Calculated properties

## tetragonal Bi1 Ca1 Mg2 N1 (P4/mmm, tetragonal)
DFT (PBEsol) results
remark: doubtful: the cell and its end members may not have kept one structure
mixing energy relative to Ca3NBi and Mg3NBi in the Pm-3m structure: 9.514 meV/atom

## ZrVAl2 (P4/mmm)
PBEsol+DMFT results
maximum dynamically screened moment of a d shell in the paramagnetic state: 0.341 μB
largest instantaneous d-shell magnetic moment: 1.932 μB
QP mass enhancement: 1.210